Calculated properties

Within r2SCAN molecular dynamics, the recoil ejection of Mo from the surface of H/Mo(110) at a coverage of 3.6 atoms/nm² (kick along the outward normal to the Mo atom, which has 10 Mo-Mo and 1 Mo-H bonds to the surface and lies 1.07 Å below the highest atom, 0.84 nm² cell at 0 K, one trajectory after a recoil of 8.206 eV) is found to have a Mo restoring force (t = 13.99 fs) of 2.77 eV/Å, a Mo restoring force (t = 27.19 fs) of 2.38 eV/Å, a Mo restoring force (t = 42.59 fs) of 2.52 eV/Å, a Mo restoring force (t = 60.19 fs) of 2.24 eV/Å, a Mo restoring force (t = 79.99 fs) of 1.97 eV/Å and a Mo restoring force (t = 104.19 fs) of 1.49 eV/Å.